HSE06 ΔSCF gives an O atom (bonded to 1 Ga at 1.93 Å, 1 Zn at 2.07 Å and 2 In at 2.14 to 2.31 Å; 3.2 Å from the defect's centre; 3.2 Å into the amorphous InGaZnO4 from the interface) at an O vacancy with added Cl (charge +1; 6.4 Å into the amorphous InGaZnO4 from the interface) in a stack of a-SiO₂/a-InGaZnO₄ stack (model 2) (remark: atoms' shifts narrowly missed their lab check; one small model of the interface; includes a wider rearrangement of the stack) an O 1s core-level shift with respect to the mean binding energy in the interior of a-InGaZnO₄ without the defect of 1.06 eV.
PBEsol ΔSCF on r²SCAN+rVV10 geometries gives an O atom (in HO2; bonded to H and O, and to Ti of the surface; donating an H bond to O) of the adsorbed product of the step OH* + H2O2 → OOH* + H2O on hydroxylated anatase TiO2(001), with 4.7 terminal OH per nm² (coverage 0.78 per nm²) (remark: not checked against measurements; the real surface's full reconstruction is left out; the product may have lower forms; less sure, as electrons probably drifted into a level that the hole pulls down) an O 1s core-electron binding energy shift (ΔCEBE) from the O with bonded neighbours H and O in H₂O₂ vapour of -1.75 eV.
LAK ΔSCF on r²SCAN geometries predicts that an O atom (bonded to 2 Hf at 2.01 to 2.18 Å and 1 Ta at 2.03 Å; 2.2 Å from the defect's centre; 2.1 Å into the amorphous HfO2 from the electrode's outer plane) at interstitial H (1.8 Å into the amorphous HfO2 from the electrode's outer plane) in a stack of a-HfO₂ between two TaN(001) contacts (4.8 extra O/nm²) (remark: atoms' shifts narrowly missed their lab check; one small model of the interface; the stack has a lower, rebuilt form; the shift's zero is unsure by a few tenths of an eV) has an O 1s binding energy shift with respect to the average in defect-free amorphous HfO₂ at 3–5.5 Å from the metal of -0.80 eV.
PBEsol ΔSCF on r²SCAN+rVV10 geometries predicts that an O atom (bonded to W, and to Ti of the surface) of intact adsorbed WOCl4 on bare (100) face of TiN (coverage 0.86 per nm²) (remark: not checked against measurements) has an O 1s BE shift (after adding the work function of the surface without adsorbates, reference: O attached to W in WOCl₄ vapor) of -5.64 eV.
HSE06 ΔSCF predicts that an O atom (bonded to 2 Si at 1.62 to 1.69 Å with an angle of 158°; 2.4 Å from the defect's centre; 2.2 Å into the amorphous SiO2 from the SiO2/Hf0.5Zr0.5O2 interface nearest the channel's lower face) at an O vacancy (charge 0; 0.1 Å into the amorphous Hf0.5Zr0.5O2 from the SiO2/Hf0.5Zr0.5O2 interface nearest the channel's lower face) in a stack of (001) silicon with Hf₀.₅Zr₀.₅O₂ over an interlayer of SiO₂ (remark: atoms' shifts narrowly missed their lab check; one small model of the interface) has an O 1s BE shift vs. the mean BE inside defect-free a-SiO₂ on the channel's top surface of -0.68 eV.
r²SCAN ΔSCF predicts that an O atom (neighbours Ga at 1.81 Å (which has 4 O), Ga at 1.87 Å (4 O), Ga at 1.92 Å (5 O)) in amorphous Ga-Zn mixed oxide with a molar Ga-to-Zn ratio of 2:1 (defect-free, quenched sample 7) (remark: not checked against measurements; a learned potential made the glass) has an oxygen 1s core-level binding energy minus its mean value in the film without defects of -0.05 eV.
HSE06 ΔSCF on r²SCAN geometries predicts that an O atom (neighbours In at 2.00 Å (which has 5 O), In at 2.04 Å (5 O), In at 2.10 Å (5 O); 2.44 Å from the defect) at an O vacancy holding two H (charge 0; as two H on metals; the missing O was bonded to 1 In, 1 Ga and 2 Zn; nearest metals Ga at 1.6 Å, Zn at 1.9 Å, In at 2.5 Å, Zn at 2.7 Å and Zn at 3.4 Å) in a-InGaZnO (In:Ga:Zn = 4:2:3) (remark: not checked against measurements; a learned potential made the glass) has an oxygen 1s core-level binding energy minus its mean value in the film without defects of -0.51 eV.
HSE06 ΔSCF predicts that an O atom (bonded to 3 Al at 1.77 to 1.84 Å; 3.4 Å from the defect's centre; 4.7 Å into the amorphous Al2O3 from the other interface) at an O vacancy (charge +2; 5.1 Å into the amorphous Al2O3 from the interface) in a stack of amorphous HfO₂ film on amorphous Al₂O₃ (remark: atoms' shifts narrowly missed their lab check; one small model of the interface; includes a wider rearrangement of the stack) has an O 1s core-level shift (CLS) referenced to the same atom in the defect-free cell of 1.76 eV.
LAK ΔSCF on r²SCAN geometries predicts that an O atom (neighbours Ga at 1.90 Å (which has 5 O), In at 2.12 Å (5 O), In at 2.18 Å (6 O)) in amorphous In-Ga mixed oxide with a molar In-to-Ga ratio of 3:1 (defect-free, quenched sample 8) (remark: not checked against measurements; a learned potential made the glass) has an oxygen 1s core-level binding energy minus its mean value in the film without defects of -0.12 eV.
HSE06 ΔSCF on r²SCAN geometries predicts that the O atom (of those within 4 Å) whose 1s level changes most at an O vacancy holding one H (charge -1; with two electrons trapped on metals) in amorphous In-Zn mixed oxide with a molar In-to-Zn ratio of 1:5 (remark: not checked against measurements; a learned potential made the glass; without the cell's charged background, about 0.2 eV higher per unit of positive charge; most sites may ionize in a larger cell; some sites include a lasting rearrangement of the glass; most sites are probably less stable than at charge +1) has an average O 1s binding energy shift of 19 sites with respect to the O average in the defect-free film of -0.42 eV, a ΔBE(O 1s) relative to the O mean in the defect-free film (min of 19 sites) of -0.83 eV, an O 1s core-level binding energy shift relative to the O average in the defect-free film (maximum over 19 sites) of 0.22 eV, an average O 1s binding energy of the 4 sites bonded to 2 In and 2 Zn minus the average for O in the defect-free film of -0.56 eV, an average O 1s binding energy of the 7 sites bonded to 1 In and 3 Zn minus the average for O in the defect-free film of -0.37 eV and a ΔE_B(O 1s) relative to the O average in the defect-free film (mean of the 6 sites coordinated to 4 Zn) of -0.32 eV.
HSE06 ΔSCF gives an O atom (bonded to 2 Al at 1.78 to 1.82 Å and 1 Zn at 1.88 Å; bonded to the added Al; 1.2 Å into the amorphous HfO2 from the interface) at an O vacancy with 2 Al in place of 2 Hf beside it (charge 0; 1.1 Å into the amorphous HfO2 from the interface) in a stack of amorphous HfO₂ film on amorphous In₃GaZn₂O₈ (remark: atoms' shifts narrowly missed their lab check; one small model of the interface; includes a wider rearrangement of the stack; atoms move off their sites) an O 1s core-level shift with respect to the mean binding energy in the interior of a-HfO₂ without the defect of -0.12 eV.
HSE06 ΔSCF on r²SCAN geometries gives calcium at the yttrium position (Ca_Y) in cubic Y₂O₃ (Ia3̄, no. 206) (charge -1, on the Y site with 6 O at 2.28 Å, atom: O with 3 Y at 2.21 to 2.30 Å and 1 Ca at 2.37 Å, 2.4 Å from the defect) (remark: such values missed their lab check) an O 1s core-level binding energy shift from the defect-free crystal of -0.57 eV.